Simulation summary

Within r2SCAN, the (10-10) surface of Mg3Ir2RhIn3 (space group P-62m) (13.2 Å film) is found to have a specific surface energy of 1.35 J m⁻². The (001) surface of Ti4MoN4 (space group I4/m) (8.4 Å film) was studied in HISS (remark: doubtful: it includes the strain energy of another functional's geometry), where its specific surface energy equals 1.88 J m⁻². Within r2SCAN, the (010) facet of Cu3BiSe4 (space group Pmn21, no. 31) (13.7 Å slab) is found to have a specific surface energy of 0.28 J m⁻². The (001) facet of In2Se (indium(I) selenide) (space group Cmcm, no. 63) (12.0 Å slab) was studied in HSE06 (remark: doubtful: it includes the strain energy of another functional's geometry), where its specific surface energy equals 0.14 J m⁻². Within r2SCAN+D3(BJ)-ATM, the (11-20) facet of ZrTiNb2N4 (space group P3m1, no. 156) (7.5 Å slab) is found to have a specific surface energy of 2.91 J m⁻². The (10-11) facet of Sn4SbP2 (space group R-3m, no. 166) (10.5 Å slab) was studied in HISS (remark: doubtful: it includes the strain energy of another functional's geometry), where its specific surface energy equals 0.41 J m⁻². The (010) surface of Hf3Pt2PdZnIn2 (space group Amm2) (6.4 Å film) was studied in r2SCAN, where its specific surface energy equals 1.77 J m⁻². Within BEEF-vdW, the (001) facet of Ti2Sn (space group I4/mmm, no. 139) (13.5 Å slab) is found to have a specific surface energy of 2.66 J m⁻². The (100) facet of Na3CoO2 (space group P42/mnm, no. 136) (4.6 Å slab) was studied in PBEsol, where its specific surface energy equals 0.45 J m⁻². Within PBEsol, the (110) surface of BaI2O6 (space group C2/c) (12.3 Å film) is found to have a specific surface energy of 0.29 J m⁻². The (110) facet of V3Al (space group P4/mmm, no. 123) (10.8 Å slab) was studied in LDA (remark: doubtful: it includes the strain energy of another functional's geometry), where its specific surface energy equals 2.58 J m⁻². Within PET-MAD-S 1.6 (machine-learned potential), the (110) facet of Mg5La2Y (space group I4/mmm, no. 139) (10.3 Å slab) is found to have a specific surface energy of 0.81 J m⁻². Within HSEsol, the (10-10) facet of EuHgPb (space group P63mc, no. 186) (17.2 Å slab) (remark: doubtful: it includes the strain energy of another functional's geometry) is found to have a specific surface energy of 0.94 J m⁻². The (110) facet of Ba5AgZn4 (space group P4/mmm, no. 123) (5.7 Å slab) was studied in HISS (remark: doubtful: it includes the strain energy of another functional's geometry), where its specific surface energy equals 0.41 J m⁻². Within PBEsol, the (11-20) facet of Ca2NiCu (space group R3m, no. 160) (8.1 Å slab) is found to have a specific surface energy of 0.92 J m⁻². The (101) surface of Ba3Lu2O6 (space group I4/mmm) (4.2 Å film) was studied in r2SCAN+rVV10, where its specific surface energy equals 0.88 J m⁻². Within HSE06, the (001) facet of RhNbO4 (space group P2/c, no. 13) (5.1 Å slab) is found to have a specific surface energy of 1.31 J m⁻². Within HSE06, the (0001) facet of Ca3WN3 (space group P63/m, no. 176) (12.5 Å slab) (remark: doubtful: it includes the strain energy of another functional's geometry) is found to have a specific surface energy of 0.54 J m⁻². The (11-20) facet of ScIn3GaN5 (space group R3m, no. 160) (5.2 Å slab) was studied in r2SCAN+rVV10, where its specific surface energy equals 1.77 J m⁻². Within PBEsol, the (001) surface of V2W5 (space group C2/m) (20.6 Å film) is found to have a specific surface energy of 4.07 J m⁻². Within r2SCAN, the (001) facet of V3Ni2 (space group I4/mmm, no. 139) (9.5 Å slab) is found to have a specific surface energy of 3.24 J m⁻². Within HSE12s, the (10-10) facet of NbMnAs (space group P-62m, no. 189) (5.6 Å slab) (remark: not the ground state; doubtful: it includes the strain energy of another functional's geometry) is found to have a specific surface energy of 1.28 J m⁻². Within vdW-DF2, the (100) surface of In2GaAs2Sb (space group I-4m2) (10.7 Å film) (remark: doubtful: it includes the strain energy of another functional's geometry) is found to have a specific surface energy of 0.40 J m⁻². The (10-10) facet of La3IrNi2Zn3 (space group P-62m, no. 189) (12.3 Å slab) was studied in PBEsol, where its specific surface energy equals 1.21 J m⁻². The (110) facet of Sc2Ag3 (space group I4/mmm, no. 139) (4.9 Å slab) was studied in LDA (remark: doubtful: it includes the strain energy of another functional's geometry), where its specific surface energy equals 1.31 J m⁻². The (100) facet of CrRu3 (space group Imm2, no. 44) (4.0 Å slab) was studied in r2SCAN (remark: doubtful: a missing or small moment may come from starting with too little spin, or none), where its specific surface energy equals 3.19 J m⁻². The (110) facet of V2MoPd (space group P4/mmm, no. 123) (8.7 Å slab) was studied in r2SCAN, where its specific surface energy equals 2.26 J m⁻². The (110) facet of Sc3Ru2Al (space group P4/mmm, no. 123) (6.9 Å slab) was studied in PET-MAD-S 1.6 (machine-learned potential), where its specific surface energy equals 1.96 J m⁻². The (010) facet of barytocalcite BaCaC2O6 (10.4 Å slab) was studied in PBEsol, where its specific surface energy equals 0.76 J m⁻². Within PBEsol, the (10-10) facet of V3Mo2Cr4 (space group P-3m1, no. 164) (14.4 Å slab) is found to have a specific surface energy of 3.56 J m⁻². The (110) facet of TaMo10 (space group C2/m, no. 12) (12.4 Å slab) was studied in r2SCAN+SOC (remark: doubtful: it includes the strain energy of another functional's geometry), where its specific surface energy equals 3.32 J m⁻². The (100) surface of Pt4CuGa (space group C2/m) (11.0 Å film) was studied in r2SCAN, where its specific surface energy equals 1.78 J m⁻².